Computed values

diffusion of the Co self-interstitial along the coincidence interface of B20 CoSi(001) with Ta-terminated WC-type TaN(0001), periodic interface cell with 8:21 surface cells, 0° between the lattices, TaN strain -0.5% × -1.5%
functional: RPBE
remark: the same calculation in r2SCAN missed its lab check; an idealized interface; the defect's lowest form includes an antisite, and might come apart; not relaxed in its magnetic state; the interface was relaxed in a higher electronic state
diffusion barrier along [100]: 1.91 eV
diffusion barrier along [010]: 1.91 eV
lowest-direction migration energy relative to bulk: 0.69 eV
migration barrier in the easiest direction minus the bulk's, plus the segregation energy: -2.28 eV

Si segregated to the Σ11 (332)[1-10] symmetric tilt GB in face-centred cubic Cu, segregant areal density 0.83 nm^-2
functional: GGA-PBEsol
remark: the same calculation in r2SCAN missed its lab check
minimum segregation energy over all sites, relative to the most stable bulk Cu site (negative if bound): -0.21 eV